According to DFT-PBE, rhombohedral AuCuO2 (space group #166) (under 4 GPa pressure) has a volume of 12 Å³/atom.
At the LAK level, trigonal AlGaNSb (space group #156) (cell parameters taken from GaAlNAs) shows a density of states within about 0.2 eV of the Fermi level of 0.283 states/eV per atom and a mean Fermi velocity of 5.241 10⁵ m/s.
According to PET-MAD-S 1.6+D3(BJ) (machine-learned potential), tetragonal InSc2YN4 (space group #139) has a volume of 12 Å³/atom.
At the PBE+D2 level, cubic AgLi7O4 (space group #215) (cell parameters taken from NaLi7O4) shows a mean electron effective mass of 0.63 m_e.
At the DFT (r2SCAN) level, HgCdS2 (space group P4/mmm) shows a density of states within about 0.2 eV of the Fermi level of 0.195 states/eV per atom and a mean Fermi velocity of 4.836 10⁵ m/s.
As measured, RuMnAs (P-62m) has a saturation moment per atom of 1.3 μB (Fe2P type). At the DFT-PBEsol level, hexagonal RuMnAs (space group #189) shows a net magnetic moment of 1.3 μB/atom.
According to SevenNet-0 (machine-learned potential), cubic VSrO3 (under biaxial strain of -1.2% in the (110) plane) has an energy relative to the unstrained cell of 1.805 meV/atom and a mean in-plane stress, positive in tension of -2.086 GPa.
At the DFT (LDA) level, BaMnSO2 (space group P4/mmm) (on the lattice of SrMnSO2) shows a largest spin moment on one atom of 2.320 μB.